Q: What does HISS+SOC give for NbMg2N3 (#15)?
A: The computed E_g is 2.84 eV.